[DFT (PBEsol)] ZrP2O6F2 in P-3m1, #164 (remark: doubtful: it includes the strain energy of another functional's geometry): formation energy = -2.80 eV/atom
[r2SCAN meta-GGA] Sc3Ru2Cu in P4/mmm, #123: formation energy = -0.55 eV/atom
[N12] CaZnAgSi2 in I-4m2, #119: formation energy = -0.32 eV/atom
[DFT-LDA] WNi6In in P4/mmm: formation energy = -0.14 eV/atom
[r2SCAN meta-GGA] In2Ga4AsN3Sb2 in P1, #1: formation energy = -0.10 eV/atom
[RPA@r²SCAN] Zr3ScAg4 in I4mm, #107: formation energy = -0.15 eV/atom
[r²SCAN+SOC] NbTi2InB in P4/mmm, #123: formation energy = -0.37 eV/atom
[DFT (PBEsol)] TiTaP in Pmmn, #59: formation energy = -0.84 eV/atom